Compound & System & Functional & Remark & Magnitude of the vacuum-level step across the film [eV] \\
\hline
isolated (0001)-oriented La$_2$O$_3$ film with 4 cation layers, taken from the hexagonal P-3m1 structure & indexed on a 3.9 × 3.9 × 6.1 Å cell, 2×2 cell, with 5 HF taken up on each face per 53 Å² cell & PBEsol on r2SCAN+rVV10 geometries & not checked against measurements; the film left that phase as it relaxed, and what it became depends on the search; the phase may yet survive in DFT; sensitive to the arrangement of H & 0.00 \\
(110) slab in vacuum with 10 cation layers cleaved from bulk rock-salt GaN (space group Fm-3m) & 2×2 cell, with 5 H2O taken up on each face per 50 Å² cell & LDA on r2SCAN+rVV10 geometries & not checked against measurements; sensitive to the arrangement of H & 0.02 \\
t-Hf$_{0.5}$Zr$_{0.5}$O$_2$ (101) slab in vacuum (P42/nmc, 5 cation layers) & indexed on a 3.6 × 3.6 × 5.2 Å cell, Hf and Zr in alternate planes, with 4 × (O replaced by NH) on each face per 45 Å² cell & r2SCAN on r2SCAN+rVV10 geometries & not checked against measurements; sensitive to the arrangement of H & 0.03 \\
a free-standing (100) film of 6 cation layers cut from cubic (Fm-3m) ZrO2 & with 1 H2O taken up on each face per 26 Å² cell & r2SCAN+rVV10 & not checked against measurements; the film left that phase as it relaxed, and what it became depends on the search; sensitive to the arrangement of H & 0.00 \\
freestanding (010)-oriented film of θ-phase Al$_2$O$_3$ (C2/m, 10 cation layers thick) & indexed on a 11.8 × 2.9 × 5.6 Å cell, with 3 H2O taken up on each face per 64 Å² cell & r2SCAN on r2SCAN+rVV10 geometries & not checked against measurements; sensitive to the arrangement of H & 0.00 \\